Computed values

| formula | symmetry | system | method | remark | result |
|---|---|---|---|---|---|
| Al/Ir-terminated IrAl(110) with additional Al adatoms on top | - | surface cell area 1.02 nm² | rev-vdW-DF2 | lies above a mixture of thinner and denser layers in rev-vdW-DF2 | work function (5.9 per nm²) 4.51 eV; mean Bader charge per adsorbate (5.9 per nm²) 0.91 e; work function (7.8 per nm²) 4.51 eV; mean Bader charge per adsorbate (7.8 per nm²) 0.69 e |
| dimethylaminosilane on a clean cobalt (0001) surface | - | molecular adsorption, coverage 1.19 nm⁻² | r²SCAN+rVV10 | partly dissociated, with a bond stretched by over 18%; at best metastable, as a reacted form is lower in r2SCAN+rVV10 | net Bader charge on the adsorbate -0.12 e; work function change on adsorption -1.08 eV; magnitude of the adsorbate's Hirshfeld spin moment 0.07 μB |
| chlorine interstitial (Cl_i) in amorphous In-Zn oxide with In:Zn = 1:3 | - | vs. ½Cl2, Fermi level set to the CB edge, relaxed site structure for q = -1: twofold-coordinated chloride, r(Cl–Zn) = 2.49 Å and r(Cl–In) = 2.83 Å | DD-PBE0 | a learned potential made the glass; not checked against measurements; one site in one model | formation energy (charge -1) -0.89 eV |
| isolated neutral Nb–La atom pair | - | lowest-energy electronic solution found, vs. two non-interacting atoms | scalar-relativistic LDA | not checked against measurements | interaction energy (1.4 Å apart) 40.65 eV; interaction energy (1.5 Å apart) 23.52 eV; interaction energy (1.6 Å apart) 12.34 eV; interaction energy (1.8 Å apart) 0.520 eV; interaction energy (2 Å apart) -3.764 eV; interaction energy (2.2 Å apart) -4.734 eV |
| otherwise H-covered Si(110) | - | reaction PH3(g) → PH2* + H* (dissociative adsorption) at two bonded surface atoms (bare Ge and bare Ge), 1.25 nm² cell | HSE06-D3(BJ)//r²SCAN+rVV10 | r2SCAN+rVV10 missed its lab check on barriers | activation barrier (from the adsorbed state) 0.87 eV; transition-state energy (relative to the separated reactants) -0.15 eV; reverse barrier 1.67 eV |
| gas-phase dissociative ionization e⁻ + TiCp2Me → TiCp2 + CH3⁺ + 2 e⁻ | - | - | r²SCAN-D4//ωB97X-D3(BJ) | not checked against measurements | thermochemical threshold energy at 0 K 12.22 eV |
| decomposition of SiIN(CH3)2* into SiN(CH3)2* and I* over Si/Ti-terminated TiSi2(131) in the C54 phase (lattice constants ordered a < b < c) | - | - | RPBE//rev-vdW-DF2 | not checked against measurements; a bond is so stretched that an adsorbate may be little more than its pieces | reaction energy (each species adsorbed separately) -0.41 eV |
| dissociative attachment (e + CoH → Co⁻ + H, gas phase) | - | - | r²SCAN-D4//ωB97X-D3(BJ) | not checked against measurements; the double hybrid and the other functionals disagree | thermochemical threshold energy at 0 K 1.70 eV |
| zinc-blende ZnSe | F-43m | P replacing Zn (P_Zn), at the chemical-potential limit giving the lowest formation energy, Δμ(P) = 0 eV, Δμ(Zn) = -1.5 eV (elemental references) | r²SCAN with HSE06 band edges | an unsure finite-size correction; not checked against measurements | formation energy with Fermi level at valence band top (charge +3) 0.45 eV |
| a free-standing (-111) film of 5 cation layers cut from monoclinic (P21/c) HfO2 | - | with 6 H2O taken up on each face per 44 Å² cell | one-shot HSE06 on r²SCAN+rVV10 orbitals and geometries | not checked against measurements; some molecules are loosely bound and turn easily; sensitive to the arrangement of H | change in ionisation energy from the bare film (from the bulk band edge, mean of both faces) -1.56 eV |
| Si(111), with one CH3 on each top Si atom | - | etch step (*Si)3Si(CH3) + H2O(g) → (*Si)3Si(OH) + CH4(g) (H2O replacing CH3), 1.15 nm² cell | HSE06-D3(BJ)//r²SCAN+rVV10 | not checked against measurements | adsorption energy before reaction (negative if bound) -0.10 eV; reaction energy (from the separated reactants to the separated products) -0.81 eV; reaction energy (from the separated reactants to the adsorbed products, before desorption) -0.94 eV; desorption energy of the gaseous product 0.13 eV |
| clean surface of InGaZnO4 in the amorphous phase | - | C atom (bonded to 3 H and C) of intact adsorbed EtSH, adsorbate coverage of 0.86 per nm² | PBEsol ΔSCF on r²SCAN+rVV10 geometries | its lab check passed, but had no case like this; one small patch, and a learned potential made the glass; at best metastable, as a reacted form is lower | core-level C 1s binding energy (from the vacuum level of the adsorbate-free surface, calibrated to one measured line) 290.47 eV |
| HfO2:(Sc,Ta) in the polar Pca2₁ phase, on 6.25% and 6.25% of cation sites respectively | - | fully relaxed Hf28Sc2Ta2O64 supercell, one special quasi-random structure | r²SCAN+rVV10 | - | mean Bader charge of Sc 2.13 e; mean Bader charge of Hf 2.73 e; mean Bader charge of Ta 3.04 e; mean Bader charge of O -1.36 e |
| oxygen-deficient, yttrium-doped ZrO2 in the polar Pca21 structure (compensating vacancies on 3.12% of O sites, dopants on 12.5% of cation sites and filling adjacent cation layers one by one along the c axis) | - | zero stress, Zr28Y4O62 supercell, single domain, axis 1 ∥ long axis, axis 3 ∥ P (fluorite reference) | r²SCAN | not checked against measurements; the polar phase is strongly distorted; functionals disagree widely | piezoelectric constant d33 2.4 pm/V; piezoelectric constant d33,f of a clamped film (along c) 1.54 pm/V |
| Cu | Fm-3m | Mg-Cl pair (Mg on Cu's site and Cl on Cu's site), 108-site supercell, pair separation 3.57 Å, lattice-site separation 3.57 Å, 4 common host neighbors | r²SCAN | this method missed its lab check on indium's pairs in Cu and Ag | binding energy (positive if they attract) -0.044 eV |
| the reaction SiClF3* → SiClF2* + F* on Si-terminated hexagonal MoSi2(10-11) | - | - | harmonic transition-state theory on optB88-vdW//rev-vdW-DF2 | the same calculation in rev-vdW-DF2 missed its lab check on barriers | log10 of the forward rate constant in s⁻¹ (200 °C) 2.1; log10 of the forward rate constant in s⁻¹ (300 °C) 3.8; log10 of the forward rate constant in s⁻¹ (400 °C) 5.0; log10 of the backward rate constant in s⁻¹ (300 °C, per site at unit coverages) 1.9; log10 of the reaction probability per collision from the gas (300 °C) -9.0 |
| TaLiO3 | R3c | LiNbO3 prototype, isotropic in-plane tensile strain in (10-10), out-of-plane dimension relaxed | r²SCAN | past the first instability in r2SCAN | distance between the Li-O neighbours that the load stretches most (at 6% biaxial strain) 2.445 Å; distance between the Li-O neighbours that the load stretches most (at 8% biaxial strain) 2.723 Å; distance between the Li-O neighbours that the load stretches most (at 9% biaxial strain) 2.832 Å; distance between the Li-O neighbours that the load stretches most (at 10% biaxial strain) 2.954 Å |
| interstitial Cl in amorphous In-Ga-Zn oxide (In:Ga:Zn = 1:3:2) | - | at a site where it rests at charge -1 as a chloride ion, with Cl bonded to Zn at 2.52 Å, Ga at 2.59 Å, Ga at 2.64 Å, In at 2.93 Å, Fermi level at the conduction band minimum, against ½Cl2 | HSE06 (relaxed in HSE06) | a learned potential made the glass; not checked against measurements; one site in one model; includes a lasting rearrangement of the glass | formation energy (charge -1) -1.32 eV |
| V_O with added N near the a-HfO2/a-InGaZn4O7 interface | - | at a depth of 6.7 Å in amorphous InGaZn4O7 from interface 1 | r²SCAN | one site in one model; a metastable level in HSE06; the glass itself may hold the carrier; the same calculation in HSE06 missed its lab check | transition level above valence band of amorphous InGaZn4O7 (0/-1) 0.76 eV |
| gas-phase Mo(CF3)Cl5 fragmentation yielding MoCl5 and CF3 | - | - | B2GP-PLYP-D3(BJ)//ωB97X-D3(BJ) | not checked against measurements | bond dissociation energy at 0 K 0.60 eV |
| amorphous 4:2:3 indium-gallium-zinc oxide | - | O atom (bonded to 1 In, 1 Ga and 2 Zn; 3.16 Å from the defect) at an O vacancy (charge 0; the missing O was bonded to 1 In, 1 Ga and 2 Zn; nearest metals Ga at 1.7 Å, Zn at 1.9 Å, Zn at 2.0 Å, In at 2.9 Å and Ga at 3.2 Å) | r²SCAN | such values missed their lab check; a learned potential made the glass | quadrupole coupling C_Q of ¹⁷O 3.99 MHz; field-gradient asymmetry η 0.59 |
| the gas-phase dissociative electron attachment e⁻ + Mo(C4H6) → Mo⁻ + 1,3-C4H6 | - | ligand: butadiene | PBE0-D3(BJ)//ωB97X-D3(BJ) | not checked against measurements; a ground state's spin is unsure | thermochemical threshold energy at 0 K 0.83 eV |
| GaSb-I | - | S replacing Sb (S_Sb), at the chemical-potential limit giving the lowest formation energy, Δμ(S) = -1.13 eV, Δμ(Sb) = 0 eV (elemental references) | r²SCAN+rVV10 with HSE06 band edges | an unsure finite-size correction; not converged with the cell's size; not checked against measurements | formation energy with Fermi level at valence band top (charge 0) 1.47 eV |
| the reaction Ti(cyclo[CCHCHCHCH])(N(CH3)2)3* → Ti(N(CH3)2)3* + cyclo[CCHCHCHCH]* on N/Ti-terminated TiN(100) | - | - | r²SCAN+rVV10//rev-vdW-DF2 | the same calculation in rev-vdW-DF2 missed its lab check; no saddle, and the path may rise further; the top lies below the separated reactants or products | energy of the proposed path's top above the adsorbed reactant 0.81 eV |
| one Co adatom at the A step of Al(111), the step with a square microfacet | - | - | transition-state theory on r²SCAN+rVV10 | this method missed its lab check on barriers; the adatom is metastable, as it's lower once it enters or rearranges the surface | rate per path of hopping along the step's foot (25 °C) 0.22 s⁻¹; rate per path of hopping along the step's foot (100 °C) 120 s⁻¹; rate per path of hopping along the step's foot (250 °C) 150000 s⁻¹; rate per path of hopping along the step's foot (400 °C) 8.2e+06 s⁻¹ |
| adsorbed HCOOH on bare W(110) | - | molecular adsorption, coverage 0.88 nm⁻² | r²SCAN+rVV10 | this method missed its lab check | adsorption energy (negative if bound) -2.10 eV |
| Ti(CH3C(CH2)CH3)(N(CH3)2)2Cl adsorbed on Al-terminated γ-TiAl(110) | - | - | rev-vdW-DF2 | some starts fell apart, so it may be short-lived | Ti-H bond length within the adsorbate 2.11 Å; longest C-C bond length within the adsorbate 1.54 Å; longest Ti-N bond length within the adsorbate 2.38 Å; C-N bond length within the adsorbate 1.48 Å; Ti-Cl bond length within the adsorbate 2.46 Å |
| isolated slab with 6 metal-atom layers built from bulk non-polar Pbcn ZrO2 in the (100) orientation | - | Miller indices referred to a 5.0 × 5.6 × 5.2 Å cell, clean surface | r²SCAN+rVV10 | not checked against measurements; the Pbcn crystal isn't quite a minimum; it may have no barrier to the lower form; only metastable | mean bond length in cation layer 1 (counted from the face with the higher vacuum level) 2.069 Å; mean bond length in cation layer 2 (counted from the face with the higher vacuum level) 2.114 Å; mean bond length in cation layer 3 (counted from the face with the higher vacuum level) 2.137 Å; mean bond length in cation layer 4 (counted from the face with the higher vacuum level) 2.134 Å; mean bond length in cation layer 5 (counted from the face with the higher vacuum level) 2.161 Å; mean bond length in cation layer 6 (counted from the face with the higher vacuum level) 2.070 Å |
| 0.25 ML O(hcp)/Ru(0001)-(2×2) | - | I atom (bonded to Hf, and to 3 Ru of the surface; one of 2 alike) of intact adsorbed HfI4, adsorbate coverage of 0.99 per nm² | r²SCAN on r²SCAN+rVV10 geometries | partly dissociated, with a bond stretched by over 18%; a bond of the surface opens | Bader charge of I (ground state) -0.28 e; Bader charge of I (with the core hole, counting its charge) 0.02 e; adsorbate's gain of Bader electrons with the core hole (which overstates the charge transfer) 0.78; range of the initial-state I 3d5/2 shifts over the like atoms (highest less lowest) 0.08 eV |
| cyclo[CH(SiCl3)CHCHCHCH](a) → cyclo[CH(SiCl2)CHCHCHCH](a) + Cl(a) step on a TaSi2(10-12) slab with Si termination | - | - | harmonic transition-state theory on r²SCAN+rVV10//rev-vdW-DF2 | the same calculation in rev-vdW-DF2 missed its lab check on barriers | log10 of the forward rate constant in s⁻¹ (200 °C) -3.0; log10 of the forward rate constant in s⁻¹ (300 °C) -0.2; log10 of the forward rate constant in s⁻¹ (400 °C) 1.8; log10 of the backward rate constant in s⁻¹ (300 °C, per site at unit coverages) -8.0; log10 of the reaction probability per collision from the gas (300 °C) -6.9 |
| heavily sulfur-doped GaAs (F-43m, 1.4×10²¹ dopant atoms/cm³ on 6.25% of the arsenic sites) | - | periodically repeated neutral dopants, lattice constants fixed at the undoped r2SCAN values, no SOC | TASK on r²SCAN geometries | not checked against measurements | number of free electrons per dopant 1 |
| B at the Σ5 (001) twist grain boundary in fcc Rh | - | 0.72 nm² per solute atom | r²SCAN | this method missed its lab check | segregation energy from an interstitial site in bulk Rh (negative if bound) (most stable site) -0.96 eV |